Simulation summary

With r2SCAN ΔSCF, we obtain for a Ta atom (bonded to 6 N at 2.02 to 2.44 Å and 2 Ta at 2.72 to 2.76 Å; 2.0 Å into the electrode from the electrode's outer plane) in a stack of monoclinic HfO2(001) sandwiched between TaN(001) electrodes (remark: atoms' shifts narrowly missed their lab check; one small model of the interface; the stack has a lower, rebuilt form) a shift in Ta 4f core-electron binding energy (CEBE) on going from TaF5 gas (vacuum-level zero) to the solid (Fermi-level zero) of -12.18 eV and a shift in Ta 4f binding energy from its average over the electrode's interior tantalum atoms of -0.23 eV.